First-principles data

Within rVV10, Cd2FeClBr5 [P3m1] (-0.75% equibiaxial strain in (0001)) is found to have a magnetic moment of 0.44 μB per atom.
Within DFT-LDA, L12 NiPt3 [Pm-3m] is found to have an elastic Debye temperature of 321.9 K.
Fe2Pt3PdNi2 [Pmm2] (-0.8% uniaxial strain along [001]) was studied in EAM (force field), where its energy relative to the unstrained cell equals 0.152 meV/atom and its uniaxial stress, positive in tension equals -0.476 GPa.
In4P2AsSb [C2] was studied in r2SCAN meta-GGA, where its calculated band gap equals 0.22 eV.
β-Ge3N4 [P63/m] was studied in DFT (PBE), where its calculated band gap equals 1.75 eV.
Within DFT (PBE), CuInNCl [R3m] (remark: doubtful) is found to have a density of states within about 0.2 eV of the Fermi level of 0.100 states/eV per atom.
BaCaSn2O6 [P4/mmm] was studied in mBJ (remark: doubtful), where its hole mass (harmonic mean over directions) equals 2.009 m_e.
Within PET-OMAD-S (machine-learned potential), MgBi [P-6m2] (-2% equibiaxial strain in (0001)) (remark: without LO-TO splitting) is found to have a highest zone-center phonon of 206 cm⁻¹.
KRbCd2O3 [R-3m] (at a pressure of 3 GPa) was studied in PET-OMat-S (machine-learned potential), where its volume equals 23.8 Å³ per atom.
Within vdW-DF-cx, MgCdSe2 [R3m] is found to have a calculated band gap of 1.28 eV.
Within PET-OMAD-S+D3(BJ) (machine-learned potential), cubic aluminum phosphide is found to have a shear modulus (Hill average) of 42.66 GPa, a Young's modulus (Hill average) of 110.1 GPa, an elastic constant C11 of 125.1 GPa, an elastic constant C12 of 68.92 GPa, an elastic constant C44 of 56.46 GPa and a Poisson's ratio (Hill average) of 0.291.
BaMnSb2 [I4/mmm] was studied in r²SCAN+rVV10, where its magnetic moment equals 0.00 μB per atom.
Within DFT (PBE), WMoS4 [P-3m1] is found to have a hole mass (harmonic mean over directions) of 0.758 m_e.
TiSiC2 [P3m1] (at the lattice parameters of ZrSiC2) was studied in HSE06 hybrid DFT, where its calculated band gap equals 1.61 eV.
Within DFT (PBE), lead carbonate [R3m] is found to have a lowest optical phonon at the zone centre (negative if imaginary) of 52.85 cm⁻¹.
Ba4PbSn5O15 [P4/mmm] (-2% biaxial strain in the (001) plane) was studied in DFT (PBE), where its strain normal to the (001) plane equals 1.334 %.